First-principles data

Compound & Symmetry & System & Functional & Remark & Result & lab value \\
\hline
Al7N4P3 & R3m & - & PBE & - & density of states within about 0.4 eV of the Fermi level 0.106 states/eV per atom & - \\
orthorhombic TaNb3AsP3 & Pmm2 & - & PBEsol & - & lattice constant a 3.334 Å; lattice constant b 3.359 Å; lattice constant c 11.37 Å; density 8.182 g/cm³; mean distance to the nearest neighbour 2.526 Å; shortest distance from Ta to its first shell of neighbours 2.521 Å & - \\
trigonal ordered AlSe0.75S0.25 & P3m1 & lattice parameters set to Ga4Se3S values & HSE06 & - & calculated band gap 1.69 eV & - \\
ZrTa8AlC6 & P-6m2 & -1.6% biaxial strain in the (0001) plane & SevenNet-l3i5 (machine-learned potential) & - & volume 13.2 Å³ per atom & - \\
NbMo2N3 & P-3m1 & - & PBE & - & calculated band gap 0.00 eV & - \\
tetragonal Ba3TaTi2O9 & P4/mmm & - & r2SCAN & - & formation energy -3.36 eV per atom & - \\
trigonal VWSSe3 & P3m1 & biaxial ε∥ = +2%, (0001) plane & PBE+D3(BJ) & - & volume 19.5 Å³ per atom & - \\
monoclinic HfTiNb2N4 & P2/m & uniaxial strain ∥ [001]: +1%, transverse dimensions constant & PET-OMat-S (machine-learned potential) & - & energy relative to the unstrained cell 1.440 meV/atom; uniaxial stress, positive in tension 4.171 GPa & - \\
orthorhombic TiTaSi2 & Pmm2 & - & PBE & - & density of states within about 0.2 eV of the Fermi level 0.553 states/eV per atom; mean Fermi velocity 4.955 10⁵ m/s & - \\
palladinite (PdO) & - & - & SevenNet-0 (machine-learned potential) & - & lowest optical phonon at the zone centre (negative if imaginary) 108.4 cm⁻¹ & - \\
orthorhombic MnPtPdNi & Pmmm & strained +1.8% in shear between [001] and [100] & SevenNet-0 (machine-learned potential) & - & energy relative to the unstrained cell 0.984 meV/atom; shear stress 1.278 GPa & - \\
tetragonal MgVPI & P4/mmm & - & r2SCAN & - & magnetic moment 0.00 μB per atom & - \\
antifluorite K2Se & - & biaxial ε∥ = -1.5%, (001) plane & PBEsol & doubtful & hole mass (harmonic mean over directions) 2.603 m_e & - \\
hexagonal ordered Mo0.5W0.5Co2 & P-6m2 & - & EAM (force field) & - & shear modulus (Hill average) 67.18 GPa; Young's modulus (Hill average) 180.7 GPa; elastic constant C11 301.8 GPa; elastic constant C12 147.3 GPa; elastic constant C13 137.6 GPa; elastic constant C33 303.1 GPa & - \\
hexagonal BaS & P63/mmc & +1.6% strain applied along the [1-100] axis & WC & - & calculated smallest direct gap 2.265 eV & unstrained BaS (NaCl structure, Fm-3m): smallest direct gap 3.94 eV (2 K, at X) \\
monoclinic Au3Cu5O4 & C2 & - & PBEsol+U+D3(BJ) & - & electron effective mass 1.61 electron masses & - \\